Simulation summary

Q: What does DFT-PBE give for Ni₅PtMn₂ [Pmmm, no. 47] (+2% uniaxial strain along [100])?
A: The magnetic moment is 1.16 μB/atom.

Task: estimate the vdW-DF-C09 result for AuLi₂KO₂ [Ama2, no. 40].
Answer: formation energy -1.21 eV/atom